| crystal | system | functional | remark | result |
|---|---|---|---|---|
| OH-terminated amorphous HfO2 (6.7 OH nm⁻²) | N atom (bonded to 2 C and Mo, and to Hf of the surface) of intact adsorbed Mo(NMe2)4, coverage = 0.84/nm2 | PBEsol ΔSCF on r2SCAN+rVV10 geometries | its lab check passed, but had no case like this; one small patch, and a learned potential made the glass; a lower magnetic state wasn't used; at best metastable, as a reacted form is lower | N 1s core-level binding energy (CLBE, from the surface's pre-adsorption vacuum level, aligned to one measured peak) 402.36 eV |
| bare β-Si3N4(0001) | surface N atom (bonded to 2 Si, and to Ti of the adsorbate; 0.3 Å below the adsorbate-free surface's top heavy atom; N-Si 1.70 to 1.75 Å, N-adsorbate Ti 2.13 Å; one of 2 alike) beside reacted Ti(NMe2)4 (split into C6H18N3Ti (on N and Si) and C2H6N (on Si)), coverage 0.67 per nm² | HSE06 ΔSCF on r2SCAN+rVV10 geometries | its lab check passed, but had no case like this; the surface is metastable, as it has a lower form; other products may be lower | N 1s core-level binding energy (CLBE, from the surface's pre-adsorption vacuum level, aligned to one measured peak) 402.19 eV; EB(N 1s) − EB(substrate N 1s) -0.47 eV |